diffusion of the Si self-interstitial along the coincidence interface of tetragonal WSi2(110) with Si-terminated 3C-SiC(111) (coincidence-site match of 4:9 surface cells, θ = 0.2°, SiC strain -1.7%, -2.5%) was studied in DFT-PBEsol (remark: the same calculation in r2SCAN missed its lab check; an idealized interface), where its segregation energy from the same defect in bulk WSi2 (negative if bound) equals -3.44 eV.
diffusion of the interstitial N along the (103)[010] symmetric tilt grain boundary in C11b WSi2 was studied in DFT-PBEsol (remark: not checked against measurements), where its segregation energy from the same defect in bulk WSi2 (negative if bound) equals -1.37 eV.